Calculated properties

* InBi [F4̄3m, cubic], (110) surface, t_film = 14.5 Å: RPBE (remark: doubtful) N(E) within ~0.2 eV of EF 0.046 states/eV per atom
* Ag, (110) surface, t_film = 7.1 Å: GGA-PBE (remark: doubtful) N(E) within ~0.2 eV of EF 0.254 states/eV per atom
* ordered Ta₀.₂₅Nb₀.₇₅S₂ [Cmmm, orthorhombic], (100) surface, t_film = 8.5 Å: WC N(E) within ~0.2 eV of EF 0.699 states/eV per atom
* ordered PtSe₁.₅Te₀.₅ [P3m1, trigonal], 2D sheet, 2-layer slab: r²SCAN N(E) within ~0.2 eV of EF 0.217 states/eV per atom
* rock-salt ZrN, (001) surface, t_film = 13.8 Å: GGA-PBE N(E) within ~0.2 eV of EF 0.297 states/eV per atom
* TiNbAl₆ [C2/m, monoclinic]: GGA-PBEsol N(E) within ~0.2 eV of EF 0.332 states/eV per atom
* Ti2Mo2CN [Imm2], (100) surface, 4.2 Å film: r²SCAN N(E) within ~0.2 eV of EF 0.614 states/eV per atom
* hexagonal Pt₂Si, (101̄0) surface, t_film = 22.5 Å: GGA-PBEsol N(E) within ~0.2 eV of EF 0.232 states/eV per atom
* TaS [P6̄m2, hexagonal], (112̄0) surface, t_film = 9.8 Å: BLYP N(E) within ~0.2 eV of EF 0.671 states/eV per atom
* CrB, slab cut parallel to the (001) plane, around 7 Å in thickness: r²SCAN (remark: doubtful) N(E) within ~0.2 eV of EF 0.909 states/eV per atom
* MnP-type ZrTe [Pnma, orthorhombic], (001) surface, t_film = 14.1 Å: GGA-PBEsol N(E) within ~0.2 eV of EF 0.818 states/eV per atom
* SnCu, slab cut parallel to the (101̄0) plane, thickness ≈ 11 Å, Al substituted for the outermost Sn: RPBE (remark: doubtful) N(E) within ~0.2 eV of EF 0.451 states/eV per atom